formula & space group & system & functional & remark & result \\
\hline
CuAu-I ordered In$_{0.5}$Ga$_{0.5}$As & - & indium-on-arsenic antisite, chemically ordered alloy, most stable configuration at every charge state & DD-r²SCAN & the spin is unsure; not checked against measurements & lowest of the three principal elastic dipole components, charge +2, Fermi level pinned to the VBM (positive = lattice dilation) 3.1 eV; second-largest principal value of the elastic dipole tensor P$_{ij}$ at q = +2 with the Fermi level at the valence band edge (positive sign for expansion) 3.6 eV; elastic dipole tensor, max. principal value (q = +2, E$_F$ at VBM, > 0 for expansion) 17.5 eV \\
amorphous Ga-Zn oxide (Ga:Zn = 1:2) & - & Zn atom (bonded to 4 O at 1.92 to 2.22 Å), defect-free, quenched sample 6 & r2SCAN meta-GGA & such values missed their lab check; a learned potential made the glass & C_Q(⁶⁷Zn) 26.1 MHz; η$_Q$ 0.83 \\
isolated Sc atom on defective free-standing ML 1T-TiS$_2$ (one V_S, upper S sublayer) & - & - & rev-vdW-DF2 on r²SCAN+rVV10 geometries & the same calculation in r2SCAN+rVV10 missed its lab check; a lower state that displaces an atom of the sheet isn't counted & E$_b$ at the lowest-energy site, relative to the free atom (positive = bound) 5.67 eV; energy of the lowest-energy site referenced to the adatom on the pristine sheet 0.43 eV \\
amorphous ternary oxide containing indium and zinc in a mole ratio of 2 to 1 & - & O atom (bonded to 4 In; 3.84 Å from the defect) at an O vacancy holding two H (charge +2; as one H on metal and a hydroxyl; the missing O was bonded to 3 In and 1 Zn; nearest metals In at 2.1 Å, In at 2.1 Å, In at 2.6 Å, Zn at 2.9 Å and In at 3.2 Å) & LAK on r²SCAN geometries & such values missed their lab check; a learned potential made the glass; the sign means little, as η is near 1 & ¹⁷O C_Q -1.67 MHz \\
Zn(C$_2$H$_5$)$_2$* → Zn(C$_2$H$_5$)* + C$_2$H$_5$* on Mo(110) precovered with 10.7 F atoms/nm² & - & in-plane cell area 1.12 nm² & harmonic transition-state theory on r²SCAN+rVV10//rev-vdW-DF2 & the same calculation in rev-vdW-DF2 missed its lab check on clean surfaces' barriers; the layer rearranges into a higher form than its reference, and a lower one may exist; an adsorbed state may be short-lived; the layer has a lower arrangement that the search missed; no saddle, as the path falls straight to the products; may be too fast, as any rise to the separated fragments isn't counted & base-10 logarithm of the forward reaction rate constant in s⁻¹ at 200 °C 10.6; base-10 logarithm of the forward reaction rate constant in s⁻¹ at 300 °C 10.9; base-10 logarithm of the forward reaction rate constant in s⁻¹ at 400 °C 11.1 \\
interstitial O$_2$ in low-density a-InGaZnO$_4$ (5.24 g/cm³) & - & mean over sites next to voids & HISS & a learned potential made the glass; not checked against measurements; only 4 of 8 sites gave a value; it may sooner change its charge at most sites; a lower hop is often missed; one hop doesn't show how mobile it is; the sites that gave a value needn't be typical & barrier height of the easiest single hop of O$_2$ to a new site, charge state 0 2.08 eV \\
bixbyite scandia & - & fluorine–vacancy defect pair (F$_{O}$–V$_{O}$), q = -1 & r2SCAN meta-GGA & such values missed their lab check, which had only other elements & initial-state Sc 2p BE shift vs. pristine bulk (one atom, 1.4 Å from defect center) -1.09 eV; initial-state Sc 2p BE shift vs. pristine bulk (one atom, 2.8 Å from defect center) 0.00 eV; Sc 2p BE shift vs. the defect-free crystal in the initial-state approximation (single atom 2.9 Å from the defect centre, 3rd highest in value of 3 environments at this distance) -0.70 eV; initial-state Sc 2p core-level binding energy shift relative to the pristine crystal for an atom 2.9 Å from the defect center (2nd highest value among 3 inequivalent site types at that distance) -0.62 eV; initial-state Sc 2p ΔBE referenced to the defect-free host (1 atom, distance to defect center 2.9 Å, algebraic maximum over 3 nonequivalent sites at that distance) 0.13 eV; initial-state Sc 2p BE shift vs. pristine bulk (one atom, 3.4 Å from defect center) -0.36 eV \\
non-crystalline In–Ga–Zn oxide with [In]:[Ga]:[Zn] = 1:3:2 & - & O atom (bonded to 2 Ga and 1 Zn; 3.62 Å from the defect) at an O vacancy holding one H (charge -1; as H on metal; the missing O was bonded to 2 Ga and 2 Zn; nearest metals Ga at 1.8 Å, Zn at 2.2 Å, Ga at 2.4 Å, Zn at 3.3 Å and Ga at 3.6 Å) & LAK on r²SCAN geometries & such values missed their lab check; a learned potential made the glass; metals trap two of the electrons, and in HSE06 such forms are almost never as stable as charge +1 & ¹⁷O C_Q 4.08 MHz \\
Ru & P63/mmc & cleavage through a sheet of Ta on Ru sites in the (0001) plane, 7.9 Ta per nm² or 1 per 2 primitive cells of the plane, neutral cell, cut between atomic planes 2.13 Å apart, with Ta in the crystal before cleaving & r2SCAN meta-GGA & - & net Bader charge of tantalum 1.16 e; nearest Ta–Ru separation 2.684 Å; out-of-plane expansion at the sheet 0.17 Å \\
β-Si$_3$N$_4$(0001) slab capped with 6.0 NH$_2$/nm² and 6.0 NH/nm² & - & etch step (*N)2(*NH)SiCl + HF(g) → (*N)(*NH)SiClF + *NH (HF breaking the Si-N back bond (to *N)), simulation cell of 1.50 nm² & r²SCAN+rVV10 & - & d(Si–F) of the new bond in the product 1.60 Å; d(N–H) of the new bond in the product 1.01 Å \\
non-crystalline In–Ga–Zn oxide with [In]:[Ga]:[Zn] = 3:2:1 & - & O atom (neighbours Ga at 1.95 Å (which has 3 O), In at 2.14 Å (5 O), In at 2.15 Å (6 O), In at 2.36 Å (6 O); 3.03 Å from the defect) at an O vacancy holding one H (charge +1; as H on metal; the missing O was bonded to 1 In, 1 Ga and 2 Zn; nearest metals Ga at 1.9 Å, Zn at 2.3 Å, In at 2.5 Å, Zn at 2.6 Å and Ga at 3.2 Å) & LAK on r²SCAN geometries & such values missed their lab check; a learned potential made the glass; includes a lasting rearrangement of the glass; the sign means little, as η is near 1 & ¹⁷O C_Q -2.21 MHz; η$_Q$ 0.95 \\
Si(100)-(2×1), with one F on each dimer atom & - & surface Si atom (bonded to F and 3 Si, and to N of the adsorbate; 1.1 Å below the adsorbate-free surface's top heavy atom) beside intact adsorbed Ta(NMe2)5, coverage 0.85 per nm² & HSE06 ΔSCF on r²SCAN+rVV10 geometries & its lab check passed, but had no case like this; at best metastable, as a reacted form is lower & Si 2p3/2 binding energy (referenced to the vacuum level of the adsorbate-free surface, calibrated to one measured line) 107.05 eV; binding energy offset of the silicon 2p3/2 photoemission peak from the substrate's own peak 1.33 eV \\
amorphous HfO$_2$ with a surface OH density of 6.7 nm⁻² & - & surface Hf atom (bonded to 6 O, and to Cl of the adsorbate; 3.2 Å below the adsorbate-free surface's top heavy atom) beside reacted SiMeCl3 (split into CH3Cl2Si (on O) and Cl (on Hf)), surface coverage 0.84 nm⁻² & HSE06 ΔSCF on r²SCAN+rVV10 geometries & its lab check passed, but had no case like this; one small patch, and a learned potential made the glass; its calibration, in a metal, may not carry over; other products may be lower; less sure for a transition metal in a compound & Hf 4f7/2 binding energy (referenced to the vacuum level of the adsorbate-free surface, calibrated to one measured line) 20.80 eV \\
ordered Hf$_{0.5}$Zr$_{0.5}$O$_2$ & Pc, #7 & carbon–yttrium defect pair (C$_{O}$–Y$_{Zr}$), polar orthorhombic phase, Hf and Zr in alternate (001) planes, charge 0, spin 1/2, on the O site with 2 Hf and 1 Zr at a mean 2.11 Å, about C1 symmetry, nucleus: Zr with 7 O at 2.00 to 2.27 Å and 1 C at 2.73 Å, 2.73 Å from the atom with the most spin & r²SCAN on HSE06 geometries & this charge is never the stable one & C$_Q$(⁹¹Zr) 28.2 MHz; integrated spin magnetization in the atom's Voronoi volume 0.013 electrons \\
Ru$_2$Al$_3$ & I4/mmm, #139 & rhenium dopant on an aluminum site, most stable of the symmetry-inequivalent sites & r2SCAN meta-GGA & not checked against measurements & Re impurity formation energy, referenced to bulk Re and bulk Al 1.73 eV \\
an antiparallel bilayer of CdI2-type ZnBr2 on SnSe2 in AbC AcB stacking & - & sites lettered from the bottom, anions in capitals, strained to a common lattice & DFT-LDA & not checked against measurements & valence band edge E$_v$ relative to the vacuum above the top surface -5.817 eV; conduction band minimum relative to the top vacuum level -5.163 eV \\